Computed values

We ran PBE0-D3(BJ)//ωB97X-D3(BJ) on the gas-phase dissociative electron attachment e⁻ + GaMeEt → GaMe + C2H5⁻ (remark: not checked against measurements) and found that its thermodynamic threshold energy at 0 K is 1.62 eV. When the gas-phase dissociative ionization e⁻ + ReO2(OMe) → ReO(OMe) + O⁺ + 2 e⁻ is calculated with PBE0-D3(BJ)//ωB97X-D3(BJ) (remark: not checked against measurements), the thermodynamic threshold energy at 0 K is 20.66 eV. We ran r²SCAN-D4//ωB97X-D3(BJ) on the gas-phase ion-pair formation e⁻ + NsBu2 → CH3CHNCH(CH3)CH2CH3⁺ + C2H5⁻ + e⁻ (parent molecule: di-sec-butylaminyl radical) (remark: not checked against measurements) and found that its thermodynamic threshold energy at 0 K is 9.27 eV. When the gas-phase dissociative ionization e⁻ + InEt2Cl → InEtCl + C2H5⁺ + 2 e⁻ is calculated with ωB97M-V//ωB97X-D3(BJ) (remark: not checked against measurements), the thermodynamic threshold energy at 0 K is 10.41 eV. When the polar dissociation of an isolated VOBr$_3$ molecule to VOBr$_2$⁺ and Br⁻ by electron impact is calculated with r²SCAN-D4//ωB97X-D3(BJ) (remark: not checked against measurements), the thermodynamic threshold energy at 0 K is 9.02 eV. When the gas-phase DEA channel TaO(OH) + e⁻ → TaO⁻ + OH is calculated with CCSD(T)//ωB97X-D3(BJ) (remark: not checked against measurements), the thermodynamic threshold energy at 0 K is 4.12 eV. When the gas-phase dissociative ionization e⁻ + MoCp(CO) → Mo(CO) + Cp⁺ + 2 e⁻ is calculated with B2GP-PLYP-D3(BJ)//ωB97X-D3(BJ) (remark: not checked against measurements; a ground state's spin is unsure; spin-contaminated), the thermodynamic threshold energy at 0 K is 12.75 eV. When the gas-phase ion-pair formation e⁻ + Si(O)H → SiH⁺ + O⁻ + e⁻ is calculated with B2GP-PLYP-D3(BJ)//ωB97X-D3(BJ) (remark: not checked against measurements), the thermodynamic threshold energy at 0 K is 12.51 eV. We ran ωB97M-V//ωB97X-D3(BJ) on the gas-phase dissociative ionization e⁻ + ZrCl(OMe)3 → ZrCl(OMe)2⁺ + OCH3 + 2 e⁻ (remark: not checked against measurements) and found that its thermodynamic threshold energy at 0 K is 11.33 eV. We ran CCSD(T)//ωB97X-D3(BJ) on the gas-phase dissociative ionization e⁻ + YH(NHMe)2 → YH(NHMe) + NHMe⁺ (rearranged) + 2 e⁻ (remark: not checked against measurements) and found that its thermodynamic threshold energy at 0 K is 9.93 eV. We ran ωB97M-V//ωB97X-D3(BJ) on the gas-phase dissociative electron attachment e⁻ + P(NMe2)2 → P(NMe2)⁻ + NMe2 (remark: not checked against measurements) and found that its thermodynamic threshold energy at 0 K is 2.15 eV. We ran r²SCAN-D4//ωB97X-D3(BJ) on the gas-phase dissociative ionization e⁻ + ZnEt(SH) → ZnEt + SH⁺ + 2 e⁻ (remark: not checked against measurements) and found that its thermodynamic threshold energy at 0 K is 13.95 eV. When the gas-phase ion-pair formation e⁻ + InH2(NH2) → InH2⁺ + NH2⁻ + e⁻ is calculated with PBE0-D3(BJ)//ωB97X-D3(BJ) (remark: not checked against measurements), the thermodynamic threshold energy at 0 K is 9.32 eV. When the gas-phase dissociative ionization e⁻ + ZnCl2(PMe3) → ZnCl(PMe3) + Cl⁺ + 2 e⁻ is calculated with PBE0-D3(BJ)//ωB97X-D3(BJ) (remark: not checked against measurements), the thermodynamic threshold energy at 0 K is 17.60 eV. When the gas-phase DEA reaction SOF$_3$ + e⁻ → SF$_3$⁻ + O is calculated with B2GP-PLYP-D3(BJ)//ωB97X-D3(BJ) (remark: not checked against measurements), the thermodynamic threshold energy at 0 K is 0.97 eV. When the polar dissociation of an isolated HfBr$_4$ molecule to HfBr$_3$⁺ and Br⁻ by electron impact is calculated with CCSD(T)//ωB97X-D3(BJ) (remark: not checked against measurements), the thermodynamic threshold energy at 0 K is 8.84 eV. We ran ωB97M-V//ωB97X-D3(BJ) on the gas-phase dissociative electron attachment e⁻ + ZnClI → ZnI + Cl⁻ (remark: not checked against measurements) and found that its thermodynamic threshold energy at 0 K is 0.75 eV. We ran PBE0-D3(BJ)//ωB97X-D3(BJ) on the gas-phase dissociative ionization e⁻ + Si(allyl)(OMe)3 → Si(allyl)(OMe)2 + OCH3⁺ (rearranged) + 2 e⁻ (remark: not checked against measurements) and found that its thermodynamic threshold energy at 0 K is 12.06 eV. When the gas-phase dissociative electron attachment e⁻ + SiBr(OMe)3 → Si(OMe)3⁻ + Br is calculated with ωB97M-V//ωB97X-D3(BJ) (remark: not checked against measurements), the thermodynamic threshold energy at 0 K is 2.91 eV. We ran PBE0-D3(BJ)//ωB97X-D3(BJ) on the gas-phase dissociative electron attachment e⁻ + In(NMe2) → In + NMe2⁻ (remark: not checked against measurements) and found that its thermodynamic threshold energy at 0 K is 1.96 eV. When the gas-phase EI fragmentation pathway MoCl$_2$(CO)$_2$ + e⁻ → [MoCl$_2$(CO)]⁺ + CO + 2e⁻ is calculated with PBE0-D3(BJ)//ωB97X-D3(BJ) (remark: not checked against measurements), the thermodynamic threshold energy at 0 K is 10.11 eV. When the CCl + N⁺ + 2e⁻ channel in the electron ionization of gas-phase ClCN (parent molecule: cyanogen chloride) is calculated with B2GP-PLYP-D3(BJ)//ωB97X-D3(BJ) (remark: this method's mean absolute error is over its lab check's limit), the thermodynamic threshold energy at 0 K is 22.41 eV. When the Se(NH$_2$) + Cl⁺ + 2e⁻ channel in the electron ionization of gas-phase SeCl(NH$_2$) is calculated with ωB97M-V//ωB97X-D3(BJ) (remark: not checked against measurements), the thermodynamic threshold energy at 0 K is 15.54 eV. When the gas-phase dissociative ionization e⁻ + SiHFBrI → SiFBrI + H⁺ + 2 e⁻ is calculated with B2GP-PLYP-D3(BJ)//ωB97X-D3(BJ) (remark: not checked against measurements), the thermodynamic threshold energy at 0 K is 17.28 eV. We ran CCSD(T)//ωB97X-D3(BJ) on the gas-phase dissociative electron attachment e⁻ + Si(NMe2)(OMe)2 → Si(NMe2)(OMe) + OCH3⁻ (remark: not checked against measurements) and found that its thermodynamic threshold energy at 0 K is 1.24 eV. We ran PBE0-D3(BJ)//ωB97X-D3(BJ) on the gas-phase ion-pair formation e⁻ + IrO3 → IrO2⁺ + O⁻ + e⁻ (remark: not checked against measurements; the double hybrid and the other functionals disagree) and found that its thermodynamic threshold energy at 0 K is 13.59 eV. We ran ωB97M-V//ωB97X-D3(BJ) on the gas-phase dissociative ionization e⁻ + EtCpH → C6H7 (SMILES [CH2]C1=CC=CC1) + CH3⁺ + 2 e⁻ (parent molecule: 1-ethylcyclopentadiene) and found that its thermodynamic threshold energy at 0 K is 12.70 eV. When the polar dissociation of an isolated ZnHCl molecule to ZnH⁺ and Cl⁻ by electron impact is calculated with CCSD(T)//ωB97X-D3(BJ) (remark: not checked against measurements), the thermodynamic threshold energy at 0 K is 8.99 eV. We ran ωB97M-V//ωB97X-D3(BJ) on the polar dissociation of an isolated TaHF molecule to TaH⁺ and F⁻ by electron impact (remark: not checked against measurements; a ground state's spin is unsure) and found that its thermodynamic threshold energy at 0 K is 10.26 eV. We ran PBE0-D3(BJ)//ωB97X-D3(BJ) on the gas-phase ion-pair formation e⁻ + NiI(NH2) → Ni(NH2)⁺ + I⁻ + e⁻ (remark: not checked against measurements) and found that its thermodynamic threshold energy at 0 K is 7.64 eV. When the gas-phase dissociative electron attachment e⁻ + BH2(OH) → BH(OH)⁻ + H is calculated with PBE0-D3(BJ)//ωB97X-D3(BJ) (remark: not checked against measurements), the thermodynamic threshold energy at 0 K is 4.30 eV. When the gas-phase ion-pair formation e⁻ + GeMe3(OiPr) → GeMe3⁻ + OiPr⁺ (rearranged) + e⁻ is calculated with PBE0-D3(BJ)//ωB97X-D3(BJ) (remark: not checked against measurements), the thermodynamic threshold energy at 0 K is 8.42 eV.